Computed values

When the initial uptake of tricarbonyl(trimethylenemethane)ruthenium after the inhibitor acetylacetone (enol) (100 Pa; a layer with a one-molecule gap in each cell wherever it stays) on clean (0001) surface of ruthenium in comparison with amorphous Ta2O5 bearing 4.7 OH per square nanometer (at 10 Pa precursor) is calculated with transition-state theory on optB88-vdW//r2SCAN+rVV10 (no better than guessing on published processes) (remark: r2SCAN+rVV10 missed its lab check on sticking probabilities; first steps on ideal surfaces, not a film's selectivity; one patch of a glass that a learned potential made; the limits are for a further step that takes 1 s or no time; the slab has a lower form; this approach missed its lab check on selectivity; uptake on Ru(0001) is rough), the lower limit of log_10[R_uptake(Ru(0001))/R_uptake(Ta2O5)] at 150 °C is 7.0 and the upper limit of log10 of the uptake rate on Ru(0001) over that on Ta2O5 at 150 °C is 10.3.